Simulation summary

amorphous phase of InGaZnO₄ (3 K/ps quench), O atom (bonded to 3 In; 3.30 Å from the defect) at interstitial H (charge +1; as a hydroxyl; nearest metals Ga at 2.5 Å, Ga at 2.5 Å, In at 2.7 Å, In at 2.7 Å and In at 3.0 Å)
functional: r2SCAN meta-GGA
remark: such values missed their lab check; a learned potential made the glass
¹⁷O quadrupole coupling constant (C_Q): 4.75 MHz
EFG asymmetry parameter η: 0.47